DFT results

silicon, aluminum-vacancy complex (Al_Si–V_Si), charge -1, spin 1, about D3d symmetry, nucleus: Si with 3 Si at 2.35 to 2.41 Å and 1 Al at 2.76 Å, with the most spin, mean of 6 alike | PBEsol on HSE06 geometries (remark: the ground state is unsure) | net spin on the atom (in its Voronoi cell): 0.138 electrons